formula  symmetry  case  theory  remark  result
HfO2 (hafnium dioxide)  -  (001)-oriented slab, ~10 Å thick, outermost O replaced by Se  LDA  -  valence band maximum below the vacuum level 6.8 eV
GaS  -  neutral Ga-on-S antisite in a sheet, 36-atom cell  HSE06  doubtful  total spin moment per cell 1 μB
(001) B20 PtAl surface  P2_13, cubic  film 7.4 angstroms in thickness  PET-OMAD-S (machine-learned potential)  -  specific surface energy 1.6 J/m2
TaP  P-6m2  (11-20) surface, 9.9 Å film  RPBE  -  average DOS within approximately ±0.2 eV of the Fermi level 0.460 states/eV per atom
Ga5AlN6  Cm, monoclinic  neutral Ga vacancy (VGa) (site 2 of 5), supercell of 36 atoms  PBEsol  -  mean radial displacement of the defect's first coordination shell (positive outward) 0.170 angstrom; displacement d_max of the most displaced host atom 0.195 angstrom
(100) YAgTe2 surface  P-42_1m, tetragonal  film 13.8 angstroms in thickness  PBE  -  valence band maximum below the vacuum level 5.3 eV
Li11Mg  P-6m2, hexagonal  Cu on the Li site (CuLi) (site 4 of 6), 1 in every 44 substituted  PBEsol  -  cell length a 3.066 angstrom; unit-cell edge length c 29.53 angstrom; average nearest-neighbor distance at the 12-coordinate dopant site 2.927 angstrom; relative change in volume per atom -2.593 %
(010) Nb2AsP surface  Imm2, orthorhombic  film 6.8 angstroms in thickness  revPBE  -  WF 4.5 eV